a wurtzite-structured ZnO(0001) thin film with molybdenum-terminated MoN(0001) top and bottom electrodes shorted together (8 cation planes thick, NiAs-type MoN strained to fit the film, single domain, at the interface that the polarization points away from) was studied in r²SCAN+rVV10 (remark: not checked against measurements; an interface reacted), where its areal density of contacts from the film's O to the electrode's Mo equals 33.3 per nm², its shortest length of contacts from the film's O to the electrode's Mo equals 2.10 Å, its mean length of contacts from the film's O to the electrode's Mo equals 2.18 Å, its areal density of contacts from the film's Zn to the electrode's Mo equals 18.5 per nm², its shortest length of contacts from the film's Zn to the electrode's Mo equals 2.77 Å and its mean length of contacts from the film's Zn to the electrode's Mo equals 3.02 Å.

a shorted capacitor of polar (Pca21) Hf0.5Zr0.5O2 (001) between Ti-ended TiN(111) electrodes (8 cation planes thick, ordered alloy, rock-salt TiN strained to fit the film, abrupt single-domain model, polarization counted from cubic fluorite, with Mo in place of the metal of the electrode's first plane at its top interface, polarized away from the top interface, at the interface that the polarization points away from) was studied in r²SCAN+rVV10 (remark: not checked against measurements; the film became distorted at an interface), where its areal density of contacts from the film's O to the electrode's Mo equals 22.7 per nm², its shortest length of contacts from the film's O to the electrode's Mo equals 2.11 Å, its mean length of contacts from the film's O to the electrode's Mo equals 2.22 Å, its areal density of contacts from the film's Zr to the electrode's Mo equals 13.9 per nm², its shortest length of contacts from the film's Zr to the electrode's Mo equals 2.77 Å and its mean length of contacts from the film's Zr to the electrode's Mo equals 3.27 Å.